First-principles data

BiSbSTe2 (space group C2/m); SevenNet-0+D3(BJ) (machine-learned potential); shear modulus (VRH average): 12.48 GPa; Young's modulus (Voigt–Reuss–Hill average): 33.65 GPa; ν (Hill average): 0.349